Simulation summary

Task: estimate the r²SCAN+rVV10 result for ordered Mg$_{0.5}$Zn$_{0.5}$S (P2$_{1}$/c, #14).
Answer: density ρ 3.00 g cm⁻³ and atomization energy per atom 3.64 eV per atom

Q: What does r²SCAN+U give for SrY$_{2}$NiO$_{5}$ (P2$_{1}$/c, #14)?
A: The net magnetization is 0.0 μB/atom.

Q: What does r²SCAN, harmonic give for Cs$_{4}$(CN)I$_{3}$ (Cm, #8)?
A: The min. optical phonon freq. at Γ (DFT-r2SCAN, neg. if imag.) is 28 cm^-1, the r2SCAN maximum zone-center phonon frequency without the nonanalytic correction is 2121 cm^-1, the ω$_{min}$ at cell-doubling q-points (r2SCAN, negative if imaginary) is 13 cm^-1, the phonon ω$_{min}$ (r2SCAN, negative if imaginary, else 0) is 0 cm^-1, the maximum phonon wavenumber at the r2SCAN level is 2122 cm^-1 and the r2SCAN phonon frequency averaged over all modes is 136 cm^-1.

Task: estimate the DFT-r2SCAN result for Mg$_{3}$MnScN$_{4}$ (P2/m, #10).
Answer: atomic volume 12 Å3/atom